| crystal | case | functional | remark | binding energy of occupied level 6 (counted from the highest, with levels of like energy grouped) [eV] | binding energy of occupied level 7 (counted from the highest, with levels of like energy grouped) [eV] |
|---|---|---|---|---|---|
| gaseous MeOH | name: methanol | G0W0@ωB97X-D3(BJ)//ωB97X-D3(BJ) | not checked against measurements | 22.9 | 32.1 |
| gaseous GeMeF | name: fluoro(methyl)germanium | G0W0@ωB97X-D3(BJ)//ωB97X-D3(BJ) | not checked against measurements | 22.7 | 35.3 |